{"formula": "HfRuSi", "sg": "P-62m", "xc": "GGA-PBE", "volume [Å³/atom]": 16}
{"formula": "Ca2Al2SiO7", "sg": "P21", "xc": "G0W0 from r²SCAN, before the exciton", "computed band gap by G0W0, before the exciton [eV]": 7.44}
{"formula": "Li6ZnGe2", "sg": "P3m1", "xc": "r²SCAN", "volume [Å³/atom]": 15}
{"formula": "Ra2LaBiO6", "sg": "R-3", "xc": "r²SCAN", "remark": "without LO-TO splitting", "top optical phonon [cm-1]": 648}